First-principles data

- amorphous In-Ga-Zn oxide (In:Ga:Zn = 2:3:1), O atom (bonded to 1 In, 1 Ga and 2 Zn; 3.94 Å from the defect) at interstitial H (charge -1; as a hydroxyl; nearest metals In at 2.6 Å, In at 2.7 Å, In at 2.7 Å, In at 2.8 Å and In at 2.9 Å): LAK on r2SCAN geometries (remark: such values missed their lab check; a learned potential made the glass; it may ionize in a larger cell; metals trap two of the electrons, and in HSE06 such forms are almost never as stable as charge +1; includes a lasting rearrangement of the glass) ¹⁷O quadrupole coupling constant (C_Q) 1.75 MHz
- cubic MgSe4Zn3 in P-43m, Sb_Se, an ordered alloy, in the growth that favours it most, with chemical potentials relative to the elements of -0.15 eV for Sb and -1.7 eV for Se: r2SCAN with HSE06 band edges (remark: a lower state may be missing; an unsure finite-size correction; not checked against measurements) defect formation energy of the +5 charge state for E_F at the valence band edge 0.96 eV
- Rh in Fm-3m, free-standing 1.14 nm thick (100) film, 6 atomic layers, with 6.9 Cl atoms/nm² adsorbed in an ordered layer on the top face: RPBE on rescaled r2SCAN geometries (remark: functionals differ widely on its moments) max. site magnetic moment 0.00 Bohr magnetons
- cluster of 6 magnesium atoms on adsorbate-free CoSi2(111) whose surface is a Si-Co-Si trilayer, unreacted with the surface: r2SCAN+rVV10 (remark: this method missed its lab check; a larger cell may hold a lower, longer shape) energy of the heaped or upright form relative to the flat-lying form 0.70 eV
- S_Ti in C49-TiSi2(021) (Si termination, site depth 1.0 Å), axes a < c < b, S relaxes off the site: BEEF-vdW on rescaled rev-vdW-DF2 geometries (remark: the same calculation in rev-vdW-DF2 missed its lab check on pure metals; the real surface would probably be partly covered by its own adatoms; metastable, as the impurity lies lower away from the site) E_sub (S from H2S(g) − H2(g), Ti to Ti(s)) 1.97 eV
- heavily Cd-doped γ-InSe (R3m), [Cd] = 3.4×10²⁰ cm⁻³ (2% of In sites), bulk layered crystal, periodic array of neutral dopants, site beside 3 Se and 1 In (in its layer's upper half, along z), at the undoped r2SCAN+rVV10 lattice, site symmetry 3m: r2SCAN+rVV10 (remark: not checked against measurements; another form is close in energy, and other methods may prefer it) stress-free strain along c -0.749 %, lattice strain ε_⊥c for an unconstrained cell 0.196 %, lattice strain Δa/a_0 normalised by the number of dopant atoms per unit volume -3.51 Å3, calculated change in E_g due only to the lattice strain from the dopants -0.071 eV
- bare rutile GeO2(110), ordered monolayer of the sulfonic acid C6H6O3S (R-SO3H → RSO3* + H*, R = phenyl, H* on a surface anion), 4.2 molecules per nm², 3 per cell: BEEF-vdW on rev-vdW-DF2 geometries (remark: not checked against measurements; sensitive to the slab's thickness; not every molecule is bonded to the surface; protons moved, so the layer isn't quite the equation's product) ΔE_rxn per molecule (vs uncoated surface + gas, negative if favourable) -1.38 eV
- aqueous-phase reaction Hf(OH)3-OHf(OH)3 + H2C2O4 breaking the Hf-O bond (cluster model of HfO2), 3 further explicit waters, etchant at 1 mol/L, a path on which the metal first binds the new group: ωB97M-V/C-PCM//B3LYP-D4 (remark: this method missed its lab check; the metal has fewer neighbors than in many solids, so may react far more easily than its film; the metal may hold too few waters; ωB97M-V's barriers on metals are below measured ones; forms with a further bridge, which can be much lower, were left out) free energy of activation ΔG_act (25 °C, max. rise from reactants or any prior minimum, even off-path) 54.5 kJ mol⁻¹, base-10 logarithm of the per-bond Eyring rate in s⁻¹ at 25 °C and an etchant concentration of 1 mol L⁻¹ 3.2
- gas-phase ligand exchange Co(Me-amd)2 + AlCl3 → Co(Me-amd)Cl + Al(Me-amd)Cl2, Me-amd: N,N'-dimethylacetamidinate: ωB97X-D3(BJ) S(products) − S(reactants) at 298 K and 1 bar 16.2 J/(mol K), vibrational zero-point term in Δ_rH 3.4 kJ mol⁻¹
- the reaction 3 Al(CH3)3(g) + ZrI4(g) → ZrAl3(s) + 5/2 C2H6(g) + 4 CH3I(g): RPBE//rev-vdW-DF2 (remark: this method missed its lab check, putting depositions too far uphill) electronic reaction energy ΔE_r 1.83 eV, ΔG_rxn (200 °C, each gas at 1 bar) 1.53 eV, ΔG_rxn (300 °C, each gas at 1 bar) 1.43 eV, ΔG_rxn (400 °C, each gas at 1 bar) 1.34 eV
- Ru in P63/mmc, Cl-N pair (Cl off-centre on a vacant Ru site and interstitial N), 96-site supercell: PBEsol on rescaled r2SCAN geometries (remark: not checked against measurements; may include binding to the vacancy beside Cl; the interaction reaches far, so further shells and periodic images may matter) binding energy E_b in the most energetically favorable arrangement identified (positive values indicate attraction) 1.040 eV
- Si-doped InN (P63mc, 2.78% of In sites substituted, 8.9×10²⁰ cm⁻³), periodic array of neutral dopants, at the undoped r2SCAN lattice: DFT-r2SCAN (remark: not checked against measurements) difference in Fermi level depth in the conduction band (with SOC minus without, undoped host, rigid bands, equal electron count) -0.002 eV
- clean Cu(111) surface, surface Cu atom (bonded to 9 Cu, and to N of the adsorbate; 0.2 Å above the adsorbate-free surface's top heavy atom) beside intact adsorbed SiH2(NHtBu)2, coverage 0.67 per nm²: r2SCAN on r2SCAN+rVV10 geometries net Bader charge of the copper atom in the ground state 0.15 e, Q_Bader of Cu (final state, incl. core-hole charge) 0.64 e
- freestanding Hf0.5Zr0.5O2 membrane with (001) faces and 3 cation layers, derived from the polar oIII polymorph (Pca2_1), polar axis c, Hf and Zr in alternate planes, with 1 × (OH⁻ added on the positive face and H⁺ added on the negative face) per 26 Å² cell: one-shot HSE06 on r2SCAN+rVV10 orbitals and geometries (remark: not checked against measurements; the bare film is only metastable) reaction energy relative to the bare film per pair of charges added to the surfaces, with uptake of H2O (negative if favorable) -3.140 eV
- rutile O2Ti, Mn_Ti, charge +1, spin 2, about C1 symmetry, nucleus: Ti with 6 O at 1.91 to 2.07 Å, 2.92 Å from the atom with the most spin, mean of 2 alike: DFT-HSE06 (remark: hardly checked against measurements for such a metal; a lower, rearranged state exists) principal titanium-47 hyperfine parameter closest to zero -1.21 MHz, intermediate-magnitude principal value of the ⁴⁷Ti hyperfine tensor -1.41 MHz, principal value of A(⁴⁷Ti) with the largest magnitude -1.97 MHz, core-polarization contribution to the ⁴⁷Ti isotropic hyperfine coupling -0.01 MHz
- amorphous gallium-zinc oxide (2:1 Ga:Zn), O atom (bonded to 2 Ga and 1 Zn; 2.55 Å from the defect) at an O vacancy (charge 0; the missing O was bonded to 2 Ga and 1 Zn; nearest metals Ga at 1.5 Å, Ga at 1.5 Å, Zn at 2.3 Å, Ga at 2.9 Å and Ga at 3.3 Å): LAK on r2SCAN geometries (remark: such values missed their lab check; a learned potential made the glass) ¹⁷O quadrupole coupling constant (C_Q) 4.74 MHz